Simulation summary

## NiZrSi4 (R-3m)
PET-OMAD-S (machine-learned potential) results
shear modulus (Hill average): 69.33 GPa
Young's modulus (Hill average): 177.0 GPa
elastic constant C11: 202.9 GPa
elastic constant C12: 97.19 GPa
elastic constant C13: 79.82 GPa
elastic constant C33: 275.9 GPa

## Sc4Se3SCl4 (Fmm2), -1% biaxial strain in the (001) plane
rVV10 results
calculated smallest direct gap: 1.331 eV

## AlIn2P2As (P3m1)
PET-MAD-S 1.6 (machine-learned potential) results
volume: 24.8 Å³ per atom

## LuHAt2 (P6_3/mmc), pressurized to 1 GPa
rVV10 results
lowest optical phonon at the zone centre (negative if imaginary): 14.58 cm⁻¹

## W3MoS4O4 (Pm), -3% uniaxial strain along [100]
rVV10 results
volume: 14.9 Å³ per atom

## V3Ta3Se4 (Amm2)
DFT-LDA results
remark: doubtful: it includes the strain energy of another functional's geometry
energy of mixing from Ta3Se2 and V3Se2 in the I4/mmm structure: 29.79 meV/atom

## K2Na2SiO4 (C2/m)
HSE06 hybrid DFT results
volume: 13.6 Å³ per atom

## Ta7Ti (P4/mmm)
EAM (force field) results
lowest optical phonon at the zone centre (negative if imaginary): 76.51 cm⁻¹